Calculated properties

Calculations on gaseous SiH(NHMe) (name: hydrido(methylamido)silicon) with G0W0@ωB97X-D3(BJ)//ωB97X-D3(BJ) yield a binding energy of occupied level 1 (counted from the highest, with levels of like energy grouped) of 8.8 eV, a binding energy of occupied level 2 (counted from the highest, with levels of like energy grouped) of 10.2 eV, a binding energy of occupied level 3 (counted from the highest, with levels of like energy grouped) of 12.5 eV, a binding energy of occupied level 4 (counted from the highest, with levels of like energy grouped) of 14.2 eV, a binding energy of occupied level 5 (counted from the highest, with levels of like energy grouped) of 15.4 eV and a binding energy of occupied level 6 (counted from the highest, with levels of like energy grouped) of 16.1 eV.

With G0W0@ωB97X-D3(BJ)//ωB97X-D3(BJ), we obtain for gaseous HfCpCl (name: chloro(cyclopentadienyl)hafnium) (remark: not checked against measurements; a ground state's spin is unsure; spin-contaminated) a binding energy of occupied level 1 (counted from the highest, with levels of like energy grouped) of 6.5 eV, a binding energy of occupied level 2 (counted from the highest, with levels of like energy grouped) of 9.7 eV, a binding energy of occupied level 3 (counted from the highest, with levels of like energy grouped) of 11.4 eV, a binding energy of occupied level 4 (counted from the highest, with levels of like energy grouped) of 12.0 eV, a binding energy of occupied level 5 (counted from the highest, with levels of like energy grouped) of 13.7 eV and a binding energy of occupied level 6 (counted from the highest, with levels of like energy grouped) of 14.1 eV.

With G0W0@ωB97X-D3(BJ)//ωB97X-D3(BJ), we obtain for gaseous MoCl(CO)5 (name: pentacarbonylchloromolybdenum) (remark: not checked against measurements) a binding energy of occupied level 1 (counted from the highest, with levels of like energy grouped) of 8.0 eV, a binding energy of occupied level 2 (counted from the highest, with levels of like energy grouped) of 8.3 eV, a binding energy of occupied level 3 (counted from the highest, with levels of like energy grouped) of 8.6 eV, a binding energy of occupied level 4 (counted from the highest, with levels of like energy grouped) of 9.0 eV, a binding energy of occupied level 5 (counted from the highest, with levels of like energy grouped) of 10.3 eV and a binding energy of occupied level 6 (counted from the highest, with levels of like energy grouped) of 10.8 eV.

With G0W0@ωB97X-D3(BJ)//ωB97X-D3(BJ), we obtain for gaseous C2F (name: fluoroethynyl radical) (remark: not checked against measurements) a binding energy of occupied level 1 (counted from the highest, with levels of like energy grouped) of 11.5 eV, a binding energy of occupied level 2 (counted from the highest, with levels of like energy grouped) of 11.9 eV, a binding energy of occupied level 3 (counted from the highest, with levels of like energy grouped) of 12.3 eV, a binding energy of occupied level 4 (counted from the highest, with levels of like energy grouped) of 12.7 eV, a binding energy of occupied level 5 (counted from the highest, with levels of like energy grouped) of 19.1 eV and a binding energy of occupied level 6 (counted from the highest, with levels of like energy grouped) of 19.5 eV.